DFT results

Crystal & Symmetry & System & Functional & Remark & Result \\
\hline
zircon-type hafnium orthosilicate & - & carbon at the hafnium position & HSE06 & - & closest carbon–oxygen distance, charge state 0 1.27 angstrom; magnitude of the C displacement from its lattice site for defect charge 0 1.45 angstrom; closest carbon–oxygen distance, charge state -1 1.37 angstrom; magnitude of the C displacement from its lattice site for defect charge -1 1.15 angstrom; closest carbon–oxygen distance, charge state -2 1.39 angstrom; magnitude of the C displacement from its lattice site for defect charge -2 0.89 angstrom \\
MgZnO2 & Pmc21 & C on Mg's site, an ordered alloy & HSE06 & this charge state isn't settled & closest carbon–oxygen distance, charge state +2 1.42 angstrom; magnitude of the C displacement from its lattice site for defect charge +2 0.04 angstrom; closest carbon–oxygen distance, charge state 0 1.29 angstrom; magnitude of the C displacement from its lattice site for defect charge 0 1.46 angstrom \\